Simulation summary

Task: estimate the DFT-PBEsol result for wurtzite AlN co-doped with Ti on 2.08% of cation sites and C on 2.08% of anion sites (σ = 0, Al47TiCN47 SQS (one configuration), lowest path found for P reversal of 48 f.u., no constraint on the path) (remark: not checked against measurements).
Answer: switching barrier 89.5 meV per formula unit

Q: What does DFT-r2SCAN give for wurtzite AlN with In on 4.17% of the cation sites and La on 4.17% of the cation sites (stress-free, one quasi-random Al44In2La2N48 cell, uniform polarization reversal through the layered hexagonal structure) (remark: not checked against measurements)?
A: The switching barrier is 283.4 meV per formula unit, the energy of the reversed state relative to the start, with the dopants left in place is 1.2 meV per formula unit and the spontaneous polarization (half the charge switched along c) is 129.5 μC/cm².

Q: What does r²SCAN+rVV10 give for Pca2₁ ZrO2 with 3.12% Y on cation sites and 1.56% Cl on anion sites (σ = 0, Zr31YO63Cl SQS (one configuration), homogeneous P reversal through Pbcm, O anions traversing the metal planes) (remark: not checked against measurements)?
A: The switching barrier is 123.3 meV per formula unit, the energy of the reversed state relative to the start, with the dopants left in place is 5.2 meV per formula unit and the spontaneous polarization (half the charge switched along c) is 64.4 μC/cm².

Q: What does DFT (LDA) give for (Mg, Ta)-codoped w-AlN with Mg on 25% and Ta on 12.5% of cation sites ((0001)-oriented film at -3% epitaxial strain, biaxial, one Al30Mg12Ta6N48 special quasirandom structure, uniform switching through the hexagonal layered (h-BN-type) phase) (remark: not checked against measurements)?
A: The switching barrier is 425.1 meV per formula unit, the energy of the reversed state relative to the start, with the dopants left in place is -1.0 meV per formula unit and the spontaneous polarization (half the charge switched along c) is 139.6 μC/cm².

Task: estimate the DFT-PBEsol result for (Be, Ti)-codoped w-GaN with Be on 8.33% and Ti on 8.33% of cation sites (σ = 0, Ga40Be4Ti4N48 SQS (one configuration), lowest path found for P reversal of 48 f.u., no constraint on the path) (remark: not checked against measurements).
Answer: switching barrier 95.3 meV per formula unit

Q: What does HSE06 on r²SCAN+rVV10 geometries give for AlN (wurtzite), O content 6.25% of anion sites, compensating cation vacancies 2.08% of cation sites ((0001) film at -3% biaxial strain, Al47N45O3 cell, uniform polarization reversal through the layered hexagonal structure) (remark: not checked against measurements)?
A: The switching barrier is 650.1 meV per formula unit.

Task: estimate the DFT-PBEsol result for (Sr, Zr)-codoped w-AlN with Sr on 8.33% and Zr on 8.33% of cation sites (σ = 0, Al40Sr4Zr4N48 SQS (one configuration), lowest path found for P reversal of 48 f.u., no constraint on the path) (remark: not checked against measurements).
Answer: switching barrier 71.0 meV per formula unit

Task: estimate the DFT-PBEsol result for polar orthorhombic (Pca21) Hf0.25Zr0.75O2 with Ti on 3.12% of the cation sites (stress-free, one quasi-random Zr24Hf7TiO64 cell, uniform polarization reversal with the polar and spacer layers swapping roles) (remark: not checked against measurements; another path to the same state is lower).
Answer: switching barrier 92.4 meV per formula unit

Q: What does DFT-r2SCAN give for Mg/Ta co-substituted Pca2₁ Hf0.5Zr0.5O2 (Mg on 3.12% of cation sites, Ta on 6.25% of cation sites) (σ = 0, Zr15Hf14Ta2MgO64 SQS (one configuration), lowest path found for P reversal of 32 f.u., no constraint on the path) (remark: not checked against measurements)?
A: The switching barrier is 54.3 meV per formula unit.

Q: What does DFT (LDA) give for Si/Ce co-substituted Pca2₁ ZrO2 (Si on 3.12% of cation sites, Ce on 3.12% of cation sites) (σ = 0, Zr30SiCeO64 SQS (one configuration), homogeneous P reversal through Pbcm, O anions traversing the metal planes) (remark: not checked against measurements)?
A: The switching barrier is 136.5 meV per formula unit, the energy of the reversed state relative to the start, with the dopants left in place is 2.3 meV per formula unit and the spontaneous polarization (half the charge switched along c) is 72.6 μC/cm².

Task: estimate the DFT-r2SCAN result for (Mg, Ge)-codoped w-GaN with Mg on 8.33% and Ge on 8.33% of cation sites (σ = 0, Ga40Mg4Ge4N48 SQS (one configuration), lowest path found for P reversal of 48 f.u., no constraint on the path) (remark: not checked against measurements).
Answer: switching barrier 105.3 meV per formula unit

Q: What does DFT (LDA) give for calcium-doped Hf0.5Zr0.5O2 in the polar Pca2_1 phase, Ca on 6.25% of cation sites with compensating V_O on 3.12% of O sites ((111) film biaxially strained by 0%, one Hf15Zr15Ca2O62 SQS, P reversal in 32 f.u., lowest path found, path unconstrained) (remark: not checked against measurements)?
A: The switching barrier is 28.2 meV per formula unit.

Q: What does DFT-PBEsol give for carbon-doped polar orthorhombic HfO2 (space group Pca2_1), C on 1.56% of anion sites, compensating V_O on 1.56% of O sites (stress-free conditions, Hf32CO62 computational cell, concerted polarization reversal of the whole cell via the tetragonal state) (remark: not checked against measurements)?
A: The switching barrier is 47.3 meV per formula unit, the energy of the reversed state relative to the start, with the dopants left in place is 0.0 meV per formula unit and the spontaneous polarization (half the charge switched along c) is 48.3 μC/cm².

Task: estimate the r²SCAN+rVV10 result for (Ca, Hf)-codoped w-AlN with Ca on 16.7% and Hf on 16.7% of cation sites ((0001) film biaxially strained by -3%, one Al32Ca8Hf8N48 SQS, P reversal in 48 f.u., lowest path found, path unconstrained) (remark: not checked against measurements).
Answer: switching barrier 60.2 meV per formula unit

Task: estimate the HSE06 on r²SCAN+rVV10 geometries result for lanthanum-doped ZrO2 in the polar Pca2_1 phase, La on 6.25% of cation sites with compensating V_O on 1.56% of O sites ((001)-oriented film at -2% epitaxial strain, biaxial, one Zr30La2O63 special quasirandom structure, uniform switching through the Pbcm phase, oxygen ions passing through the cation planes) (remark: not checked against measurements).
Answer: switching barrier 138.8 meV per formula unit

Task: estimate the DFT-PBEsol result for zinc-doped ZrO2 in the polar Pca2_1 phase, Zn on 3.12% of cation sites with compensating V_O on 1.56% of O sites (biaxially strained (-2%) (111) film, single Zr31ZnO63 SQS, coherent polarization reversal through the tetragonal structure) (remark: not checked against measurements).
Answer: switching barrier 25.6 meV per formula unit, energy of the reversed state relative to the start, with the dopants left in place 8.9 meV per formula unit and spontaneous polarization (half the charge switched along c) 52.7 μC/cm²

Q: What does HSE06 on r²SCAN+rVV10 geometries give for Mg-substituted wurtzite ZnS (50% cation-site substitution) (cell relaxed to zero stress, single Zn24Mg24S48 SQS, all units switched together via the layered hexagonal phase) (remark: not checked against measurements)?
A: The switching barrier is 205.1 meV per formula unit.

Q: What does DFT-PBEsol give for gadolinium-doped HfO2 in the polar Pca2_1 phase, Gd on 6.25% of cation sites with compensating V_O on 1.56% of O sites ((111) layer under equibiaxial strain of +2%, one Hf30Gd2O63 special quasi-random cell, domain-wall-free switching with interchange of spacer and polar sublayers) (remark: not checked against measurements; another path to the same state is lower)?
A: The switching barrier is 68.5 meV per formula unit.

Q: What does DFT-PBEsol give for Ca-substituted wurtzite ZnO (25% cation-site substitution) ((0001) film biaxially strained by -3%, one Zn36Ca12O48 SQS, P reversal in 48 f.u., lowest path found, path unconstrained) (remark: not checked against measurements)?
A: The switching barrier is 48.1 meV per formula unit.

Task: estimate the r²SCAN+rVV10 result for Ti-doped wurtzite ZnO with Ti on 4.17% of cation sites and charge-compensating vacancies on 4.17% of cation sites (σ = 0, Zn44Ti2O48 SQS (one configuration), lowest path found for P reversal of 48 f.u., no constraint on the path) (remark: not checked against measurements).
Answer: switching barrier 45.4 meV per formula unit

Q: What does DFT-r2SCAN give for wurtzite AlN with Zn on 4.17% of the cation sites and Ge on 4.17% of the cation sites (stress-free, one quasi-random Al44Zn2Ge2N48 cell, uniform polarization reversal through the layered hexagonal structure) (remark: not checked against measurements)?
A: The switching barrier is 264.4 meV per formula unit, the energy of the reversed state relative to the start, with the dopants left in place is 1.8 meV per formula unit and the spontaneous polarization (half the charge switched along c) is 135.1 μC/cm².

Task: estimate the r²SCAN+rVV10 result for Pca2₁ Hf0.5Zr0.5O2 with 3.12% Sc on cation sites and 1.56% H on anion sites (all stresses relaxed to zero, one SQS model Zr16Hf15ScO63H, homogeneous (not domain-wall) switching with polar and spacer layers swapped) (remark: not checked against measurements; another path to the same state is lower).
Answer: switching barrier 103.0 meV per formula unit

Task: estimate the HSE06 on r²SCAN+rVV10 geometries result for yttrium-doped HfO2 in the polar Pca2_1 phase, Y on 6.25% of cation sites with compensating V_O on 1.56% of O sites (biaxially strained (-3%) (001) film, single Hf30Y2O63 SQS, coherent polarization reversal through the tetragonal structure) (remark: not checked against measurements).
Answer: switching barrier 61.2 meV per formula unit

Task: estimate the DFT-r2SCAN result for (Sr, Si)-codoped w-AlN with Sr on 8.33% and Si on 8.33% of cation sites (cell relaxed to zero stress, single Al40Sr4Si4N48 SQS, all units switched together via the layered hexagonal phase) (remark: not checked against measurements).
Answer: switching barrier 329.8 meV per formula unit, energy of the reversed state relative to the start, with the dopants left in place 1.2 meV per formula unit and spontaneous polarization (half the charge switched along c) 131.1 μC/cm²